Computed values

Crystal & Space group & Method & Result \\
\hline
Ba1 Bi2 Ru2 Zr4 & P4/mmm & r²SCAN & energy of formation -0.63 eV per atom \\
Ca2 Li3 N4 P1 (101) surface & P2$_1$ & r²SCAN & surface energy 0.98 J/m² \\